First-principles data

Ti2Ni2AlP in R3m by DFT (LDA) => directionally averaged hole effective mass (harmonic mean) 0.615 m_e
ScLaTe3 in P3m1, #156, fixed LaAlTe3 cell by PBE+D3(BJ) => mean NN distance 2.855 Å, average Sc-site bond length (4 nearest neighbors) 2.762 Å
Al3P2As in P3m1, #156 by DFT-PBEsol => minimum optical phonon frequency ω_min at the Γ point (imaginary modes negative) 74.97 cm^-1, average high-frequency dielectric constant 8.709, static refractive index n(0) averaged over directions 2.951, birefringence Δn (ne − no) -0.003
Ni5Au7AgSn3 in Amm2 by DFT-PBEsol => theoretical band gap Eg 0.0 eV
ordered CuIn0.5Ga0.5O2 in P-3m1, #164 by DFT-PBEsol => GH 43.56 GPa, E_VRH 118.8 GPa, elastic stiffness constant C11 188.0 GPa, elastic stiffness constant C12 86.43 GPa, elastic stiffness constant C13 110.8 GPa
Al3PAsSb in P3m1, #156, shear strain of +2.25% between the [0001] and [11-20] directions by PBE0@PBE => theoretical band gap Eg 1.7 eV
InYF6 in P4/mmm, #123 by DFT-PBEsol => elastic stiffness constant C33 216.8 GPa, elastic stiffness constant C44 11.01 GPa, νH 0.329
wurtzite BN by DFT-PBE => minimum optical phonon frequency ω_min at the Γ point (imaginary modes negative) 474.3 cm^-1
InBP2 in R3m, #160 by DFT (LDA) (remark: doubtful: it includes the strain energy of another functional's geometry) => formation energy from the elements 0.1 eV/atom
Mo2WS6 in P3m1, #156, uniaxial strain ε = +2% along [11-20] by DFT (LDA) => theoretical Eg^dir 1.478 eV
ordered Ba2NCl0.2Br0.8 in R-3m, #166 by DFT-PBEsol => theoretical band gap Eg 1.0 eV
ZrPbS2Se2, sheet by DFT-PBE => theoretical band gap Eg 0.0 eV
Na2GeO3 in Cmc21, +2.25% biaxial strain in the (001) plane by r2SCAN+D3(BJ) => electron band mass 0.43 m_e
TiHf2N3 in P-3m1, #164 by SevenNet-l3i5 (machine-learned potential) => formation energy from the elements -1.8 eV/atom
CuMo9Ti2 in C2/m, #12 by SevenNet-0 (machine-learned potential) => formation energy from the elements -0.1 eV/atom
Al7Mn5La in C2, #5 by DFT-PBE => formation energy from the elements -0.3 eV/atom
HfSn3O8 in Cmmm, at 3 GPa by HSE06@PBE => theoretical Eg^dir 2.713 eV
rutile SnO2, (001) in-plane biaxial strain of +3% by LAK => minimum optical phonon frequency ω_min at the Γ point (imaginary modes negative) 153.2 cm^-1
HfGeO4 in P-4m2 by r2SCAN+rVV10 => theoretical band gap Eg 1.6 eV
ordered AlP0.25As0.5Sb0.25 in R3m, #160 by DFT-PBE => directionally averaged hole effective mass (harmonic mean) 0.259 m_e
CaB2SnO6 in R-3, #148, P = 12 GPa by DFT-PBEsol => directionally averaged hole effective mass (harmonic mean) 2.281 m_e
LuGaAl2O6 in Cm by DFT-r2SCAN (remark: doubtful) => directionally averaged hole effective mass (harmonic mean) 2.478 m_e
Ti2PbSrO6 in P4/mmm, #123, (001) in-plane biaxial strain of +2% by r2SCAN+rVV10 (remark: doubtful) => directionally averaged hole effective mass (harmonic mean) 1.689 m_e
Ga2NbTi in Pmmm, #47, (001) in-plane biaxial strain of -2.25%, no out-of-plane cell relaxation by DFT (LDA) (remark: without LO-TO splitting) => highest phonon wavenumber at q = 0 (without LO–TO splitting) 299 cm^-1